Calculated properties

According to HSE06 on r2SCAN geometries, an O atom (bonded to 2 Ga and 1 Zn at 1.81 to 1.91 Å) in amorphous InGaZnO4 (cooled at 270 K/ps) (defect-free, quenched sample 3) (remark: such values missed their lab check; a learned potential made the glass) has a ¹⁷O QCC (C_Q) of 4.97 MHz.